Calculated properties

RPBE gives sodium β-alumina (NaAl11O17) a unit-cell parameter a of 5.693 Å and a unit-cell edge length c of 22.967 Å. In experiments on NaAl11O17 (P63/mmc), a = 5.59, c = 22.53 Å (β-alumina, composition Na2O·(8-11)Al2O3).